crystal  space group  functional  result  observed
Nb6FeAl2  P-62m  PET-OMat-S (machine-learned potential)  G_VRH 67.64 GPa; isotropic Young's modulus in the Voigt–Reuss–Hill (VRH) scheme 178.6 GPa; stiffness matrix element C11 258.9 GPa; stiffness matrix element C12 95.84 GPa; stiffness matrix element C13 141.3 GPa; stiffness matrix element C33 217.7 GPa  -
ordered LaAs₀.₈P₀.₂  #166  SevenNet-l3i5 (machine-learned potential)  G_VRH 33.09 GPa; isotropic Young's modulus in the Voigt–Reuss–Hill (VRH) scheme 85.13 GPa; stiffness matrix element C11 107.9 GPa; stiffness matrix element C12 40.10 GPa; stiffness matrix element C13 51.18 GPa; stiffness matrix element C33 97.29 GPa  -
CoPt₁₂Ni₃  #123  EAM (force field)  G_VRH 75.85 GPa; isotropic Young's modulus in the Voigt–Reuss–Hill (VRH) scheme 208.0 GPa; stiffness matrix element C11 338.7 GPa; stiffness matrix element C12 235.1 GPa; stiffness matrix element C13 235.0 GPa; stiffness matrix element C33 338.5 GPa  -
K2MoF6  P-3m1  MACE-MPA-0 (machine-learned potential)  G_VRH 6.81 GPa; isotropic Young's modulus in the Voigt–Reuss–Hill (VRH) scheme 17.74 GPa; stiffness matrix element C11 40.91 GPa; stiffness matrix element C12 11.26 GPa; stiffness matrix element C13 6.00 GPa; stiffness matrix element C33 17.94 GPa  -
SrCaCu₄O₆  #11  DFT-PBEsol  G_VRH 23.19 GPa; isotropic Young's modulus in the Voigt–Reuss–Hill (VRH) scheme 61.69 GPa; Poisson's ratio ν_H in the Hill approximation 0.330; polycrystalline longitudinal sound velocity 4.237 km s⁻¹; polycrystalline shear wave velocity 2.133 km s⁻¹  -
Ag₅Al₄  #71  PET-OMAD-S (machine-learned potential)  G_VRH 27.68 GPa; isotropic Young's modulus in the Voigt–Reuss–Hill (VRH) scheme 76.28 GPa; Poisson's ratio ν_H in the Hill approximation 0.378; polycrystalline longitudinal sound velocity 4.362 km s⁻¹; polycrystalline shear wave velocity 1.933 km s⁻¹; Θ_D (elastic) 257.1 K  -
triiron nitride  #187  MACE-MPA-0 (machine-learned potential)  G_VRH 49.23 GPa; isotropic Young's modulus in the Voigt–Reuss–Hill (VRH) scheme 132.0 GPa; stiffness matrix element C11 197.2 GPa; stiffness matrix element C12 107.0 GPa; stiffness matrix element C13 74.10 GPa; stiffness matrix element C33 364.2 GPa  Fe3N (ε, P6322): shear modulus 78 GPa, Young's modulus 203 GPa
Pd2AuSn  P4/mmm  PET-OMat-S (machine-learned potential)  G_VRH 29.44 GPa; isotropic Young's modulus in the Voigt–Reuss–Hill (VRH) scheme 82.29 GPa; stiffness matrix element C11 162.5 GPa; stiffness matrix element C12 109.6 GPa; stiffness matrix element C13 126.8 GPa; stiffness matrix element C33 157.8 GPa  -